one-shot HSE06 on r2SCAN+rVV10 orbitals and geometries gives a vacuum-separated Hf0.5Zr0.5O2 (100) slab containing 6 cation planes and constructed from the non-centrosymmetric orthorhombic structure (space group Pca2_1) (polar axis c, Hf and Zr in alternate planes, 1×2 cell, bare, doped with 2 La for Hf and 1 O vacancy per 51 Å² cell, dopants in the second cation layer at the face with the lower vacuum level before doping) (remark: not checked against measurements; the k-mesh can miss a band edge) an ionisation energy (face with the higher vacuum level before doping) of 8.36 eV, an ionisation energy (face with the lower vacuum level before doping) of 7.29 eV, an electron affinity (face with the higher vacuum level before doping) of 3.76 eV, an electron affinity (face with the lower vacuum level before doping) of 2.69 eV and a calculated electronic band gap (counting any surface states) of 4.60 eV.